Calculated properties

At the r2SCAN level, the Rh_Sc defect in thortveitite-type Sc2Si2O7 (substitution level 1/8) (remark: doubtful: it includes the strain energy of another functional's geometry) shows a substitution energy of 8.68 eV.
At the PBEsol level, the B_N defect (site 4 of 4) in trigonal Nb5WC2N4 (P3m1, No. 156) (substitution level 1/16) shows a substitution energy of 3.52 eV.
According to PET-OMat-S (machine-learned potential), Al substituting for Ni in MgNi2P2 (I4/mmm) (1 in 10) has a substitution energy of 1.41 eV.
At the LDA level, Cl substituting for S in SnSSe (F-43m) (1 in 16) (remark: doubtful) shows a substitution energy of -1.11 eV.
According to PBEsol, the Y_Hf defect in tetragonal HfNbTi3C5 (I4mm, No. 107) (substitution level 1/5) has a substitution energy of 2.49 eV.
At the HSE06 level, the Ag_Mg defect in tetragonal MgC2 (P42/mnm, No. 136) (substitution level 1/16) (remark: doubtful: it includes the strain energy of another functional's geometry) shows a substitution energy of 3.86 eV.
At the r2SCAN+rVV10 level, the Ga_Mo defect in MoO3-II (substitution level 1/8) shows a substitution energy of 4.65 eV.
According to HSE06, the N_O defect (site 6 of 7) in rhombohedral K3Na3Nb8P5O35 (R32, No. 155) (substitution level 1/35) (remark: doubtful: it includes the strain energy of another functional's geometry) has a substitution energy of 2.78 eV.